First-principles data

## MnTiCu [P4/nmm]
DFT (r2SCAN) results
density of states within about 0.2 eV of the Fermi level: 0.716 states/eV per atom

## hexagonal SnTi₂ [P6₃/mmc], +1.2% shear strain between [1-100] and [0001]
r2SCAN+SOC results
remark: doubtful: the average over energy may be far from the value at the Fermi level itself, and can even change the other way
density of states within about 0.2 eV of the Fermi level: 0.474 states/eV per atom

## tetragonal Nb₃HfN₂ [P4mm]
DFT (r2SCAN) results
density of states within about 0.2 eV of the Fermi level: 0.635 states/eV per atom
shear modulus (Hill average): 104.6 GPa
Young's modulus (Hill average): 270.3 GPa
elastic constant C11: 340.7 GPa
elastic constant C12: 105.0 GPa
elastic constant C13: 171.8 GPa

## MgCdSTe [Amm2]
hybrid DFT (HSE06) results
density of states within about 0.2 eV of the Fermi level: 0.067 states/eV per atom

## rhombohedral BiTiCa₂O₆ [R3], on the lattice of Ca2SnBiO6
DFT (LDA) results
density of states within about 0.2 eV of the Fermi level: 0.390 states/eV per atom

## tetragonal CuCd₅ [P4/mmm]
DFT (LDA) results
density of states within about 0.2 eV of the Fermi level: 0.362 states/eV per atom

## tetragonal Al₂CoIr₂ReTi₂ [P4̄m2]
hybrid DFT (HSE06) results
density of states within about 0.2 eV of the Fermi level: 0.309 states/eV per atom
spin polarisation near the Fermi level: 2.23 %
largest spin moment on one atom: 1.600 μB

## hexagonal Ga₃PdSr₂ [P6̄m2]
DFT (r2SCAN) results
density of states within about 0.2 eV of the Fermi level: 0.638 states/eV per atom

## B19 PtV, at 5 GPa
mBEEF results
density of states within about 0.2 eV of the Fermi level: 0.929 states/eV per atom
mean Fermi velocity: 3.357 10⁵ m/s

## Sc4RhCo2Cd [R-3m]
hybrid DFT (HSE06) results
density of states within about 0.2 eV of the Fermi level: 0.471 states/eV per atom
spin polarisation near the Fermi level: 6.69 %
largest spin moment on one atom: 1.853 μB

## Heusler FeCo2Ge [Fm-3m], +2% biaxial strain in the (001) plane, other dimensions held
DFT-PBEsol results
remark: doubtful: the average over energy may be far from the value at the Fermi level itself, and can even change the other way
density of states within about 0.2 eV of the Fermi level: 1.150 states/eV per atom

## monoclinic Ga₃BP₂Sb₂ [Cm]
SG4 results
density of states within about 0.2 eV of the Fermi level: 0.073 states/eV per atom